Computed values

Cu6TaNbTe8 (space group P-4m2, #115)
functional: r2SCAN
volume: 26.5 A^3/atom